compound  case  functional  remark  core-level Ru 3d5/2 binding energy (from the Fermi level, calibrated to one measured line) [eV]  core-level Ru 3d5/2 binding-energy shift (relative to the substrate's own line) [eV]  initial-state part of the Ru 3d5/2 shift (relative to the substrate's own line) [eV]  final-state (screening) part of the Ru 3d5/2 shift (relative to the substrate's own line) [eV]
Ru(0001)-(2×2) with 0.25 ML of O in hcp sites  surface Ru atom (bonded to O and 9 Ru, and to Cl of the adsorbate; 1.1 Å below the adsorbate-free surface's top heavy atom; one of 4 alike) beside reacted PCl3 (split into ClP (on O and Ru) and 2 × Cl (on Ru)), areal coverage of 0.99 per square nanometer  r2SCAN ΔSCF on r2SCAN+rVV10 geometries  its lab check passed, but had no case like this; other products may be lower  280.12  0.13  0.20  -0.07